DFT results

| Crystal | Symmetry | System | Theory | Ionization energy [eV] |
|---|---|---|---|---|
| Sr2AgScO4 | P4/mmm | (110) surface | r2SCAN | 5.3 |
| CdMgSeS | Pna2₁ | (110) surface plane | r2SCAN | 6.5 |